{"compound": "amorphous In-Ga-Zn oxide (In:Ga:Zn = 5:1:6)", "system": "Zn atom (neighbours O at 1.92, 1.94, 1.97 and 2.03 Å; nearest metal Zn at 2.89 Å; 2.39 Å from the defect) at interstitial H (charge +1; as a hydroxyl; nearest metals Zn at 2.4 Å, Zn at 2.6 Å, In at 2.7 Å, In at 2.9 Å and Zn at 3.0 Å)", "method": "LAK ΔSCF on r2SCAN geometries", "remark": "not checked against measurements; a learned potential made the glass; without the cell's charged background, about 0.2 eV higher per unit of positive charge", "ΔEB(Zn 2p) with respect to the pristine-film Zn average [eV]": 0.09}
{"compound": "amorphous Ga-Zn oxide (Ga:Zn = 1:1)", "system": "metal with a share of the trapped electrons at an O vacancy (charge 0)", "method": "r2SCAN ΔSCF", "remark": "not checked against measurements; a learned potential made the glass", "shift in Zn 2p core-electron binding energy (ΔCEBE) from the Zn average of the film without defects, maximum of 5 zinc sites [eV]": 0.40, "Zn 2p binding energy shift scatter (1σ, 5 sites where the selected atom is Zn) [eV]": 0.25}
{"compound": "amorphous In-Ga-Zn oxide (In:Ga:Zn = 3:1:2)", "system": "Zn atom (with a share of the trapped electrons; neighbours O at 1.98, 1.99 and 2.04 Å; nearest metal Ga at 2.42 Å; 2.37 Å from the defect) at interstitial H (charge -1; as a hydroxyl; nearest metals Zn at 2.4 Å, Zn at 2.4 Å, Zn at 2.5 Å, In at 2.8 Å and In at 2.9 Å)", "method": "LAK ΔSCF on r2SCAN geometries", "remark": "not checked against measurements; a learned potential made the glass; metals trap two of the electrons, and in HSE06 such forms are almost never as stable as charge +1; without the cell's charged background, about 0.2 eV higher per unit of positive charge", "ΔEB(Zn 2p) with respect to the pristine-film Zn average [eV]": -0.21}
{"compound": "amorphous phase of In-Ga-Zn-O with 1:2:1 cation stoichiometry", "system": "Zn atom (neighbours O at 1.92, 2.04 and 2.05 Å; H at 1.61 Å; nearest metal Ga at 3.00 Å; 1.61 Å from the defect) at interstitial H (charge -1; as H on metal; nearest metals Zn at 1.6 Å, In at 2.2 Å, Ga at 2.2 Å, Ga at 3.3 Å and Zn at 3.6 Å)", "method": "HSE06 ΔSCF on r2SCAN geometries", "remark": "not checked against measurements; a learned potential made the glass; usually not the lowest form at this charge; includes a lasting rearrangement of the glass; without the cell's charged background, about 0.2 eV higher per unit of positive charge", "ΔEB(Zn 2p) with respect to the pristine-film Zn average [eV]": -0.10}
{"compound": "amorphous InGaZnO4", "system": "Zn atom (neighbours O at 1.98, 2.03, 2.04 and 2.14 Å; H at 1.71 Å; nearest metal Ga at 2.84 Å; 1.71 Å from the defect) at interstitial H (charge -1; as H on metal; nearest metals Zn at 1.7 Å, Ga at 1.8 Å, Zn at 2.7 Å, Ga at 2.9 Å and Zn at 3.0 Å)", "method": "r2SCAN ΔSCF", "remark": "not checked against measurements; a learned potential made the glass; usually not the lowest form at this charge; without the cell's charged background, about 0.2 eV higher per unit of positive charge", "ΔEB(Zn 2p) with respect to the pristine-film Zn average [eV]": -0.13}
{"compound": "amorphous phase of In-Ga-Zn-O with 2:2:1 cation stoichiometry", "system": "Zn atom (neighbours O at 1.94, 2.01, 2.06 and 2.13 Å; H at 1.91 Å; nearest metal Zn at 2.99 Å; 1.91 Å from the defect) at interstitial H (charge -1; as H on metal; nearest metals Zn at 1.9 Å, In at 1.9 Å, In at 2.1 Å, In at 3.2 Å and In at 3.3 Å)", "method": "LAK ΔSCF on r2SCAN geometries", "remark": "not checked against measurements; a learned potential made the glass; usually not the lowest form at this charge; without the cell's charged background, about 0.2 eV higher per unit of positive charge", "ΔEB(Zn 2p) with respect to the pristine-film Zn average [eV]": -0.37}
{"compound": "amorphous In-Ga-Zn oxide (In:Ga:Zn = 1:3:6)", "system": "Zn atom (with a share of the trapped electrons; neighbours O at 1.92, 2.17 and 2.19 Å; nearest metal Ga at 2.45 Å; 1.56 Å from the defect) at an O vacancy (charge 0; the missing O was bonded to 1 Ga and 2 Zn; nearest metals Zn at 1.6 Å, Ga at 1.6 Å, Zn at 2.2 Å, Zn at 2.6 Å and Ga at 3.3 Å)", "method": "HSE06 ΔSCF on r2SCAN geometries", "remark": "not checked against measurements; a learned potential made the glass", "ΔEB(Zn 2p) with respect to the pristine-film Zn average [eV]": 0.27}
{"compound": "amorphous SiO2 on amorphous InGaZnO4 (model 2)", "system": "Zn atom (bonded to 3 O at 1.94 to 2.08 Å and 1 N at 2.07 Å; bonded to the added N; 1.4 Å into the amorphous InGaZnO4 from the interface) at N on O's site with added H (charge +4; spin moment 2 μB; 2.6 Å into the amorphous InGaZnO4 from the interface) in a stack", "method": "HSE06 ΔSCF", "remark": "atoms' shifts narrowly missed their lab check; one small model of the interface; the mean of any spin-split line; includes a wider rearrangement of the stack", "Zn 2p binding energy shift relative to the average inside the defect-free amorphous InGaZnO4 [eV]": 2.00}
{"compound": "amorphous In-Ga-Zn oxide (In:Ga:Zn = 5:1:3)", "system": "Zn atom (neighbours O at 1.88, 1.97, 1.98 and 2.17 Å; nearest metal In at 2.90 Å; 3.97 Å from the defect) at interstitial H (charge +1; as a hydroxyl; nearest metals In at 2.5 Å, In at 2.5 Å, In at 3.0 Å, In at 3.0 Å and In at 3.0 Å)", "method": "LAK ΔSCF on r2SCAN geometries", "remark": "not checked against measurements; a learned potential made the glass; without the cell's charged background, about 0.2 eV higher per unit of positive charge", "ΔEB(Zn 2p) with respect to the pristine-film Zn average [eV]": 0.21}
{"compound": "wurtzite ZnO", "space_group": "P6_3mc", "system": "complex formed by a S-for-O substitution and a S-for-O substitution, charge +2, atom: Zn with 2 O at 1.85 to 1.86 Å, 2 S at 2.38 Å and 1 Zn at 2.64 Å, 2.4 Å from the defect", "method": "HSE06 ΔSCF on r2SCAN geometries", "remark": "such values missed their lab check, which had only other elements", "Zn 2p core-level shift relative to the perfect crystal [eV]": 1.99}
{"compound": "a-Ga-Zn-O (cation ratio Ga:Zn = 1:5)", "system": "Zn atom (neighbours O at 1.98, 2.00 and 2.06 Å; H at 1.67 Å; nearest metal Zn at 2.88 Å; 1.67 Å from the defect) at an O vacancy holding one H (charge -1; as H on metal; the missing O was bonded to 1 Ga and 2 Zn; nearest metals Zn at 1.8 Å, Zn at 2.1 Å, Zn at 2.7 Å, Zn at 2.7 Å and Ga at 2.9 Å)", "method": "HSE06 ΔSCF on r2SCAN geometries", "remark": "not checked against measurements; a learned potential made the glass; metals trap two of the electrons, and in HSE06 such forms are almost never as stable as charge +1; without the cell's charged background, about 0.2 eV higher per unit of positive charge", "ΔEB(Zn 2p) with respect to the pristine-film Zn average [eV]": -0.14}
{"compound": "amorphous phase of In-Ga-Zn-O with 2:1:1 cation stoichiometry", "system": "Zn atom (with a share of the trapped electrons; neighbours O at 1.88, 2.04 and 2.25 Å; nearest metal In at 2.86 Å; 1.59 Å from the defect) at an O vacancy (charge 0; the missing O was bonded to 2 In and 2 Zn; nearest metals Zn at 1.6 Å, In at 1.9 Å, In at 2.2 Å, Zn at 2.4 Å and In at 3.5 Å)", "method": "r2SCAN ΔSCF", "remark": "not checked against measurements; a learned potential made the glass", "ΔEB(Zn 2p) with respect to the pristine-film Zn average [eV]": 0.48}
{"compound": "amorphous phase of In-Ga-Zn-O with 4:2:3 cation stoichiometry", "system": "Zn atom (neighbours O at 1.85, 1.90 and 2.04 Å; nearest metal Ga at 3.15 Å; 1.81 Å from the defect) at an O vacancy (charge +2; the missing O was bonded to 2 In, 1 Ga and 1 Zn; nearest metals Zn at 1.8 Å, Ga at 2.5 Å, In at 2.6 Å, In at 2.7 Å and Zn at 3.5 Å)", "method": "LAK ΔSCF on r2SCAN geometries", "remark": "not checked against measurements; a learned potential made the glass; the structure isn't a minimum in HSE06; without the cell's charged background, about 0.2 eV higher per unit of positive charge", "ΔEB(Zn 2p) with respect to the pristine-film Zn average [eV]": 0.66}
{"compound": "amorphous phase of In-Ga-Zn-O with 4:1:1 cation stoichiometry", "system": "Zn atom (neighbours O at 1.92, 1.93, 1.99 and 2.01 Å; nearest metal Zn at 2.94 Å), no defects, quench #1", "method": "r2SCAN ΔSCF", "remark": "not checked against measurements; a learned potential made the glass", "ΔEB(Zn 2p) with respect to the pristine-film Zn average [eV]": -0.19}
{"compound": "amorphous In-Zn oxide (In:Zn = 1:5)", "system": "Zn atom (with a share of the trapped electrons; neighbours O at 1.96 and 1.96 Å; nearest metal Zn at 2.47 Å; 1.36 Å from the defect) at an O vacancy (charge 0; the missing O was bonded to 4 Zn; nearest metals Zn at 1.4 Å, Zn at 1.7 Å, Zn at 2.1 Å, Zn at 2.5 Å and Zn at 3.6 Å)", "method": "r2SCAN ΔSCF", "remark": "not checked against measurements; a learned potential made the glass", "ΔEB(Zn 2p) with respect to the pristine-film Zn average [eV]": 0.73}
{"compound": "amorphous phase of In-Ga-Zn-O with 2:1:2 cation stoichiometry", "system": "Zn atom (neighbours O at 1.93, 1.95 and 1.98 Å; H at 1.64 Å; nearest metal In at 2.82 Å; 1.64 Å from the defect) at interstitial H (charge -1; as H on metal; nearest metals Zn at 1.6 Å, In at 2.0 Å, Zn at 2.8 Å, Zn at 3.5 Å and Zn at 3.6 Å)", "method": "r2SCAN ΔSCF", "remark": "not checked against measurements; a learned potential made the glass; usually not the lowest form at this charge; without the cell's charged background, about 0.2 eV higher per unit of positive charge", "ΔEB(Zn 2p) with respect to the pristine-film Zn average [eV]": -0.33}
{"compound": "amorphous In-Ga-Zn oxide (In:Ga:Zn = 1:3:2)", "system": "Zn atom (neighbours O at 1.93, 2.04 and 2.08 Å; H at 1.58 Å; nearest metal Ga at 2.92 Å; 1.58 Å from the defect) at an O vacancy holding one H (charge -1; as H on metal; the missing O was bonded to 2 Ga and 1 Zn; nearest metals Zn at 1.9 Å, Ga at 2.0 Å, Ga at 2.7 Å, Ga at 3.2 Å and In at 3.4 Å)", "method": "LAK ΔSCF on r2SCAN geometries", "remark": "not checked against measurements; a learned potential made the glass; metals trap two of the electrons, and in HSE06 such forms are almost never as stable as charge +1; without the cell's charged background, about 0.2 eV higher per unit of positive charge", "ΔEB(Zn 2p) with respect to the pristine-film Zn average [eV]": 0.05}
{"compound": "amorphous In-Ga-Zn oxide (In:Ga:Zn = 3:1:1)", "system": "nearest metal to an H on metal at an O vacancy holding one H (charge -1; with two electrons trapped on metals)", "method": "r2SCAN ΔSCF", "remark": "not checked against measurements; a learned potential made the glass; without the cell's charged background, about 0.2 eV higher per unit of positive charge; most sites may ionize in a larger cell; most sites are probably less stable than at charge +1", "average Zn 2p binding energy shift for 5 sites occupied by Zn, with respect to the Zn average in the defect-free film [eV]": 0.05, "Zn 2p CLS (min. of 5 Zn sites, site BE minus average Zn BE in the defect-free film) [eV]": -0.33, "shift in Zn 2p core-electron binding energy (ΔCEBE) from the Zn average of the film without defects, maximum of 5 zinc sites [eV]": 0.86}
{"compound": "amorphous phase of In-Ga-Zn-O with 1:1:4 cation stoichiometry", "system": "Zn atom (neighbours O at 1.91, 1.94 and 1.97 Å; H at 1.67 Å; nearest metal Zn at 2.82 Å; 1.67 Å from the defect) at an O vacancy holding two H (charge +2; as one H on metal and a hydroxyl; the missing O was bonded to 1 In and 3 Zn; nearest metals Zn at 1.9 Å, Zn at 2.0 Å, Zn at 2.4 Å, In at 2.6 Å and Ga at 3.1 Å)", "method": "r2SCAN ΔSCF", "remark": "not checked against measurements; a learned potential made the glass; without the cell's charged background, about 0.2 eV higher per unit of positive charge", "ΔEB(Zn 2p) with respect to the pristine-film Zn average [eV]": 0.20}
{"compound": "amorphous phase of In-Ga-Zn-O with 2:1:3 cation stoichiometry", "system": "Zn atom (neighbours O at 1.93, 2.09 and 2.12 Å; H at 1.62 Å; nearest metal Zn at 2.94 Å; 1.62 Å from the defect) at an O vacancy holding two H (charge 0; as two H on metals; the missing O was bonded to 1 In, 1 Ga and 2 Zn; nearest metals Ga at 1.9 Å, Zn at 2.1 Å, Zn at 2.1 Å, In at 2.4 Å and Zn at 3.3 Å)", "method": "r2SCAN ΔSCF", "remark": "not checked against measurements; a learned potential made the glass", "ΔEB(Zn 2p) with respect to the pristine-film Zn average [eV]": 0.66}
{"compound": "a-In-Zn-O (cation ratio In:Zn = 1:3)", "system": "Zn atom (neighbours O at 1.97, 1.98 and 1.99 Å; H at 1.63 Å; nearest metal Zn at 2.87 Å; 1.63 Å from the defect) at interstitial H (charge -1; as H on metal; nearest metals Zn at 1.6 Å, Zn at 1.7 Å, Zn at 2.6 Å, Zn at 2.6 Å and Zn at 2.8 Å)", "method": "LAK ΔSCF on r2SCAN geometries", "remark": "not checked against measurements; a learned potential made the glass; usually not the lowest form at this charge; includes a lasting rearrangement of the glass; without the cell's charged background, about 0.2 eV higher per unit of positive charge", "ΔEB(Zn 2p) with respect to the pristine-film Zn average [eV]": 0.34}
{"compound": "a-In-Zn-O (cation ratio In:Zn = 1:2)", "system": "random atom, defect-free", "method": "LAK ΔSCF on r2SCAN geometries", "remark": "not checked against measurements; a learned potential made the glass", "lowest Zn 2p core-level shift among 4 sites, relative to the mean Zn 2p binding energy of the defect-free film [eV]": -0.10, "Zn 2p chemical shift with respect to the average Zn 2p binding energy in the defect-free film, highest of 4 sites [eV]": 0.64, "1σ spread of the Zn 2p core-level binding-energy shift over 4 sites [eV]": 0.33}
{"compound": "amorphous Al2O3 on an amorphous InGaZn4O7 substrate", "system": "Zn atom (bonded to 1 H at 1.70 Å and 3 O at 1.94 to 2.12 Å; bonded to the added H; 0.4 Å into the amorphous InGaZn4O7 from the interface) at an O vacancy with added 2 H (charge +2; 1.2 Å into the amorphous Al2O3 from the interface) in a stack", "method": "HSE06 ΔSCF", "remark": "atoms' shifts narrowly missed their lab check; one small model of the interface; includes a wider rearrangement of the stack", "defect-induced shift in the Zn 2p binding energy of the same atom [eV]": 0.91}
{"compound": "a-Ga-Zn-O (cation ratio Ga:Zn = 1:2)", "system": "Zn atom (with a share of the trapped electrons; neighbours O at 1.95, 1.99 and 2.17 Å; nearest metal Zn at 2.49 Å; 1.84 Å from the defect) at an O vacancy (charge 0; the missing O was bonded to 4 Zn; nearest metals Zn at 1.5 Å, Zn at 1.5 Å, Zn at 1.8 Å, Ga at 2.9 Å and Zn at 3.0 Å)", "method": "HSE06 ΔSCF on r2SCAN geometries", "remark": "not checked against measurements; a learned potential made the glass", "ΔEB(Zn 2p) with respect to the pristine-film Zn average [eV]": -0.42}